Task: estimate the r2SCAN meta-GGA result for LuUO4 (I4/mcm, No. 140) (remark: the magnetic order is undecided).
Answer: largest atomic moment 0.89 μB, magnetisation 0.16 T and lead of parallel spins over the best other order 0.0 meV per magnetic atom

Q: What does r2SCAN+rVV10 give for Zr2Te3I (P2/m, No. 10)?
A: The magnetic moment is 0.00 μB per atom.